Simulation summary

intermetallic LiPd4 in I4/m; r²SCAN; net spin moment: 0.19 μB/atom
ZnMnN2 (zinc manganese nitride) in P1; r²SCAN; shear modulus: 52 GPa; elastic modulus: 140 GPa
Ni2SnO4 (nickel tin oxide) in Fd-3m; r2SCAN+U; ΔE_f: -1.48 eV/atom
intermetallic Ir5Pd2 in R-3m, (0001) surface; r²SCAN; E_vac − E_F: 4.95 eV
Mn5As3 in Imm2; r²SCAN; mean atomic volume: 19.4 A^3/atom
As1 Cd8 Hg3 Mo1 Se3 Te8 in P1, (011) surface; r2SCAN+rVV10; surface energy per unit area: 0.34 J m⁻²
intermetallic Mn3Ir5 in Cmmm, (221) surface; r²SCAN (remark: on (221), O next to Ir and Mn, H to Ir); r2SCAN dissociative adsorption energy of H2O (adjacent fragments): -1.24 eV
La2CdAs4 in Pm; r²SCAN; net spin moment: 0.00 μB/atom